Task: estimate the r²SCAN+rVV10 with PBEsol's Born charges and ε∞ result for rutile-structured TiO2 with 2 indium substituted for titanium and 1 missing oxygen atom per 16 formula units (energetically most favorable arrangement found, no external stress, P1 space group, axes of the rutile parent cell with a ≤ b, single-domain fixed-cell response at 0 K) (remark: this method missed its lab check; the rutile cell can't hold a distortion that may lower it; undoped rutile TiO2 comes out much too soft).
Answer: ΔD/(ε0 ΔE) along c between E = ±1 MV/cm 142, P(1 MV/cm) − P(0) along c in the stiffer sense 12.23 μC/cm2, capacitive energy density on charging to 1 MV/cm along +c or −c, whichever is dielectrically stiffer 5.91 J/cm³, induced dipole moment per unit volume at 1 MV/cm along +c or −c, whichever is dielectrically softer 12.77 μC/cm2 and capacitive energy density at a c-axis field of 1 MV/cm (dielectrically softer polarity) 6.28 J/cm³

Q: What does DFT-LDA give for Ruddlesden-Popper Sr5Ti4O13 with 1 Al and 1 Nb substituting for Ti per 2 formula units (lowest-energy arrangement found, stress-free, space group C2, axes of the ideal Ruddlesden-Popper cell with a ≤ b, single domain at 0 K, clamped strain) (remark: the same calculation in r2SCAN+rVV10 missed its lab check)?
A: The ΔD/(ε0 ΔE) along b between E = ±1 MV/cm is 96.5, the field-induced polarization along b at 1 MV/cm is 8.46 μC/cm2 and the stored energy density U under an electric field of 1 MV/cm along b is 3.85 J/cm³.

Q: What does GGA-PBEsol give for (In, Sb) co-doped rutile TiO2 with 1 In and 1 Sb on Ti sites in 16 formula units (stress-free monoclinic cell (Cm), most stable ordering examined, axes of the rutile prototype with a ≤ b, constant-strain values for one domain at 0 K) (remark: the same calculation in r2SCAN+rVV10 missed its lab check; the rutile cell can't hold a distortion that may lower it; functionals disagree on whether it's polar; seems to include a switch that may be irreversible; the cell is polar, so this may be a frozen ferroelectric's response; undoped rutile TiO2 comes out much too soft)?
A: The ΔD/(ε0 ΔE) along b between E = ±1 MV/cm is 267, the change in b-axis polarization from 0 to 1 MV/cm, for the stiffer sign of the field is 17.38 μC/cm2, the stored energy density at 1 MV/cm along the b axis for the stiffer field polarity is 4.61 J/cm³, the field-induced polarization at 1 MV/cm along b in the softer sense is 29.72 μC/cm2 and the ESD at 1 MV/cm along b (softer bias polarity) is 4.62 J/cm³.

Task: estimate the GGA-PBEsol result for perovskite-phase SrZrO3 with 1 magnesium and 2 niobium co-substituted for zirconium in every 8 formula units (most stable configuration found, fully relaxed (zero stress), space group P-1, a ≤ b ≤ c in pseudocubic setting, single domain, clamped, 0 K) (remark: not checked against measurements).
Answer: relative permittivity εr in the a direction from the D–E chord between ±1 MV/cm 50.0, induced polarization along the a axis at E = 1 MV/cm 4.34 μC/cm2 and energy stored per unit volume at 1 MV/cm in the a direction 2.18 J/cm³

Task: estimate the GGA-PBEsol result for rock-salt MgO with 2 Ge for Mg and 2 Mg vacancies in 16 formula units (lowest arrangement found, stress-free, space group P4mm, pseudocubic axes a ≤ b ≤ c, single domain at 0 K and fixed strain) (remark: not checked against measurements; functionals disagree on whether it's polar; seems to include a switch that may be irreversible; r2SCAN+rVV10 misses the rise in permittivity seen in real (Be,Mg)O films).
Answer: relative permittivity εr in the a direction from the D–E chord between ±1 MV/cm 86.3, polarization change ΔP along a under 1 MV/cm applied in the dielectrically stiffer sense 1.66 μC/cm2, a-axis stored energy density U at 1 MV/cm for the stiffer polarity 0.79 J/cm³, induced polarization along the a axis at 1 MV/cm for the softer field polarity 13.46 μC/cm2 and Wst (1 MV/cm, E ∥ a, softer sense) 0.77 J/cm³

Q: What does GGA-PBEsol give for (Zn, Ta) co-doped rutile TiO2 with 4 Zn and 8 Ta on Ti sites in 12 formula units (most stable configuration found, fully relaxed (zero stress), space group P42/mnm, rutile cell axes ordered a ≤ b, single domain, clamped, 0 K) (remark: the same calculation in r2SCAN+rVV10 missed its lab check; undoped rutile TiO2 comes out much too soft)?
A: The ΔD/(ε0 ΔE) along b between E = ±1 MV/cm is 39.4, the field-induced polarization along b at 1 MV/cm is 3.40 μC/cm2 and the stored energy density U under an electric field of 1 MV/cm along b is 1.71 J/cm³.

Task: estimate the r²SCAN+rVV10 with PBEsol's Born charges and ε∞ result for perovskite-phase CaTiO3 with 1 magnesium and 1 tungsten co-substituted for titanium in every 8 formula units (most favorable arrangement found, cell and ions relaxed, space group P1, pseudo-cubic axes with a ≤ b ≤ c, monodomain fixed-strain response at 0 K) (remark: this method missed its lab check; the cell is polar, so this may be a frozen ferroelectric's response; r2SCAN+rVV10 overestimates undoped CaTiO3's permittivity).
Answer: ΔD/(ε0 ΔE) along b between E = ±1 MV/cm 138, change in b-axis polarization from 0 to 1 MV/cm, for the stiffer sign of the field 12.02 μC/cm2, stored energy density at 1 MV/cm along the b axis for the stiffer field polarity 4.70 J/cm³, field-induced polarization at 1 MV/cm along b in the softer sense 12.25 μC/cm2 and ESD at 1 MV/cm along b (softer bias polarity) 4.73 J/cm³